Calculations on CaP3 (space group C2/m) with r²SCAN + spin-orbit coupling yield a valence spin splitting of 0.00 meV, a valence spin splitting coefficient α of 0.00 eV Å, a conduction spin splitting of 0.00 meV and a conduction spin splitting coefficient α of 0.00 eV Å. With r²SCAN+rVV10, we obtain for GdCl4 (space group C2/m) an energy of formation of -2.11 eV per atom. Calculations on K11Mn4O16 (space group I-42m) with r²SCAN+U yield a magnetisation of 0.15 T and a spin polarisation at Fermi level of 100 %. With DFT (r2SCAN), we obtain for UMn2Ge2 (space group I4/mmm) a reflectance (450 nm) of 44 %, a reflectance (550 nm) of 47 %, a reflectance (633 nm) of 48 % and a reflectance (650 nm) of 48 %. Calculations on C7H9Cl2GaN (space group C2/m) with r²SCAN+rVV10 yield a nearest neighbours (H–C) of 1.09 Å, a nearest neighbours (N–C) of 1.34 Å, a nearest neighbours (C–C) of 1.39 Å, a nearest neighbours (N–Ga) of 2.01 Å and a nearest neighbours (Ga–Cl) of 2.20 Å. With hybrid DFT (HSE06), we obtain for potassium copper fluoride (K6CuF12) (space group #148) a computed band gap of 3.02 eV. With DFT (r2SCAN), we obtain for AcScO3 (space group Imma) an energy above hull of 0.0 meV/atom, a cohesive energy of 7.03 eV/atom, a density of 7.66 g/cm³ and a formation energy with spin-orbit coupling of -3.815 eV/atom. With DFT (r2SCAN), we obtain for the Fe-Zn-Al compound Fe5ZnAl2 (space group #139) an absorption of a small sphere in water (400 to 700 nm) of 19 μm²/μm³ and an absorption of a small sphere in water (700 to 1350 nm) of 5.8 μm²/μm³. With DFT (r2SCAN), we obtain for the Sc-Ni-In compound Sc13Ni6In (space group #166) a reflectance (450 nm) of 49 %, a reflectance (550 nm) of 53 %, a reflectance (633 nm) of 56 % and a reflectance (650 nm) of 56 %. Calculations on Ta2Co2Au (space group P4/mbm) with DFT (r2SCAN) yield a largest spin moment within a sphere of 0.92 μB, a mean spin splitting in the top 1 eV of filled states of 0.079 eV, a mean spin splitting in the bottom 1 eV of empty states of 0.077 eV and a best other order less best altermagnet of 7.4 meV per magnetic atom. Calculations on Zr3NiIr2Zn2Ga (space group #38) with DFT (r2SCAN) yield an energy of formation of -0.72 eV per atom. With r²SCAN+rVV10, we obtain for potassium lead bromide (K2PbBr6) (space group #14) a band centre from the valence band top (filled shells, Br 4p) of -0.99 eV. With r²SCAN shifted to the HSE06 gap, we obtain for ordered MgSe0.5S0.5 (space group #156) a refractive index at long wavelengths of 2.03, an electronic permittivity of 4.12, a refractive index at 589 nm of 2.10, a birefringence at long wavelengths of 0.019, a birefringence at 589 nm of 0.022 and a Abbe number of 21. Calculations on ordered Mn3Ge0.5Si0.5 (space group #123) with DFT (r2SCAN) yield a nearest neighbours (Mn–Mn) of 2.60 Å, a nearest neighbours (Mn–Si) of 2.60 Å and a nearest neighbours (Mn–Ge) of 2.68 Å. Calculations on the Sc-Ti-Pd compound ScTiPd6 (space group #123) with DFT (r2SCAN) yield a shear modulus of 77.6 GPa, a Young's modulus of 203 GPa, a Poisson ratio of 0.31, a density of 9.98 g/cm³, a hydrostatic bulk modulus of 177 GPa and a universal anisotropy index of 0.70. With r²SCAN shifted to the HSE06 gap, we obtain for SrSn(SO4)2 (space group #147) a refractive index at long wavelengths of 1.72, an electronic permittivity of 2.94, a refractive index at 589 nm of 1.75, a birefringence at long wavelengths of 0.050, a birefringence at 589 nm of 0.048 and a Abbe number of 34.